r2SCAN+rVV10 run on MnVS4 [C2/m] finished: resistivity–mean free path product along the worst axis = 149 ×10⁻¹⁶ Ω m², transport spin polarisation = 97 %
r2SCAN+rVV10 run on Ba4Pt2Cl [R-3m, #166] finished: minimum Ba–Pt interatomic distance = 3.11 Å, minimum Ba–Cl interatomic distance = 3.36 Å
r²SCAN run on La2Ir5P2 [P4/mmm, #123] finished: interband imaginary permittivity ε″ at 3 eV = 14, interband imaginary permittivity ε″ at 5 eV = 10
r²SCAN run on BaPtIn2 [Cmcm, #63] finished: mean atoms-in-molecules (AIM) charge on Ba = 1.24 e, mean atoms-in-molecules (AIM) charge on Pt = -1.41 e, mean atoms-in-molecules (AIM) charge on In = 0.08 e
r²SCAN run on Y3Mg2Au3 [P63/mcm] finished: width of the hyperbolic region = 0.00 eV, mean imaginary dielectric constant ε₂ due to interband transitions at wavelengths of 800 to 2500 nm = 35
r2SCAN+rVV10 run on C7H14N4O3 [P-1, #2] finished: enthalpy of formation = -0.43 eV atom⁻¹
r²SCAN run on Ag5In4 [P-1, #2] finished: interband imaginary permittivity ε″ at 3 eV = 6.7, interband imaginary permittivity ε″ at 5 eV = 2.8
r²SCAN run on PrNiC2 [Amm2, #38] finished: principal component of the electric field gradient at the nickel site = 2.33 ×10²¹ V/m², EFG asymmetry parameter η at the Ni site = 0.19, abs(C_Q) for Ni = 9.13 MHz, highest zero-field quadrupole resonance frequency of the Ni nuclei = 4.59 MHz, principal component of the electric field gradient at the carbon site = -3.41 ×10²¹ V/m², EFG asymmetry parameter η at the C site = 0.31
r²SCAN run on Nb5Cr4Mn [P4/mmm] finished: reflectivity (450 nm) = 60 %, reflectivity (550 nm) = 59 %, reflectivity (633 nm) = 57 %, reflectivity (650 nm) = 56 %
r²SCAN run on ZrPt6Zn5 [Cmmm, #65] finished: density of states at the Fermi level = 0.20 per eV per atom
r2SCAN+rVV10 shifted to the HSE06 gap run on Sn2OBr2 [C2/m] finished: RI at 589 nm (62° from the c axis) = 2.27, refractive index at 589 nm in a direction 28° from the a axis = 2.51, real part of the refractive index for E ∥ b at 589 nm = 3.41
r²SCAN run on TiNiP [P21/m, #11] finished: minimum Ni–P interatomic distance = 2.24 Å, minimum Ti–P interatomic distance = 2.43 Å